(20-21) WCo3 surface [No. 187] | DFT (r2SCAN) | surface energy: 2.09 J/m2